Q: What does rev-vdW-DF2 give for W2MoSe4Te2 (Cm, No. 8) (remark: doubtful)?
A: The me* is 0.57 m_e.

Q: What does r2SCAN give for ordered MgMo0.25W0.75N2 (Imm2, No. 44)?
A: The me* is 0.59 m_e.

Q: What does HSE06 give for NaCuC2 (P4/mmm, No. 123)?
A: The me* is 0.39 m_e.

Task: estimate the LDA+U result for TlCrO2Cl2 (Pmm2, No. 25).
Answer: me* 0.46 m_e

Task: estimate the r2SCAN result for LiSn3BiTe5 (R3m, No. 160).
Answer: me* 0.23 m_e

Task: estimate the r2SCAN+D3(BJ) result for a sheet of ZrSn2S6 (P-31m) (2 layers).
Answer: me* 0.43 m_e

Q: What does r2SCAN+D3(BJ) give for a two-dimensional (2D) nanosheet of Hf2SnS4Se2 (Cm, No. 8) (1L nanosheet)?
A: The me* is 0.49 m_e.

Q: What does r2SCAN give for Cu2CdSiS3Se (Cm, No. 8)?
A: The me* is 0.19 m_e.

Q: What does MS-PBEl give for CsZnInP2 (C2/m, No. 12)?
A: The me* is 0.38 m_e.

Task: estimate the r2SCAN result for Sr2ScBiO6 (R-3, No. 148).
Answer: me* 0.62 m_e

Q: What does r2SCAN give for Pb3CdSSe3 (Cm, No. 8) (remark: doubtful)?
A: The me* is 0.24 m_e.

Q: What does BEEF-vdW give for BaPb4Se5 (Immm, No. 71)?
A: The me* is 0.32 m_e.

Q: What does PBEsol give for YWN3 (C2/m, No. 12) (remark: doubtful: the gap is so narrow that the bands may be inverted)?
A: The me* is 0.36 m_e.

Q: What does r2SCAN give for Sr2CaMgCl8 (Immm, No. 71)?
A: The me* is 0.59 m_e.

Q: What does TASK give for Ac2SiI2 (C2/m, No. 12) (remark: doubtful)?
A: The me* is 0.52 m_e.

Q: What does TASK give for ordered PbSnSe1.5Te0.5 (Amm2, No. 38)?
A: The me* is 0.24 m_e.

Task: estimate the r2SCAN result for Sr2CaO3 (P-3m1, No. 164).
Answer: me* 0.53 m_e

Task: estimate the r2SCAN result for ordered CuIn0.5Ga2.5P2S2 (I-42m, No. 121).
Answer: me* 0.15 m_e

Task: estimate the BEEF-vdW result for a sheet of InGa5Te4S2 (Cm) (2 layers).
Answer: me* 0.32 m_e

Task: estimate the EV93 result for Fr2NiCl6 (Fm-3m, No. 225).
Answer: me* 1.70 m_e

Task: estimate the r2SCAN+rVV10 result for Al3As2Sb (Pmn21, No. 31).
Answer: me* 0.33 m_e

Task: estimate the r2SCAN result for KGaPo2 (I4/mcm, No. 140).
Answer: me* 0.25 m_e

Task: estimate the PBEsol result for K2Al2Se3S (P1).
Answer: me* 0.27 m_e

Task: estimate the PBEsol result for Mg6SeSTe4 (Cm, No. 8) (remark: doubtful: it relaxed to a cell whose proportions differ from the given one's by over 8%).
Answer: me* 0.19 m_e

Task: estimate the r2SCAN result for BeZnMg6S8 (Amm2, No. 38).
Answer: me* 0.33 m_e

Task: estimate the r2SCAN+D4 result for Ba2SiO2S2 (P21/m).
Answer: me* 0.67 m_e

Task: estimate the PBEsol result for Bi2SnO5 (Cmc21, No. 36).
Answer: me* 0.49 m_e

Task: estimate the PBEsol+D3(BJ) result for ordered SrTe0.25S0.75 (Pm-3m, No. 221).
Answer: me* 0.36 m_e

Task: estimate the HSE06 result for NaAgGa2Te4 (I-4, No. 82).
Answer: me* 0.14 m_e

Q: What does rVV10 give for a two-dimensional (2D) nanosheet of CaMgP2Se6 (R3, No. 146) (thickness of 2 layers)?
A: The me* is 0.49 m_e.

Task: estimate the SCAN+rVV10 result for CrAsTe (Pca21, No. 29) (remark: doubtful).
Answer: me* 1.46 m_e

Q: What does r2SCAN give for In2BP3 (I-4m2, No. 119) (remark: doubtful)?
A: The me* is 0.26 m_e.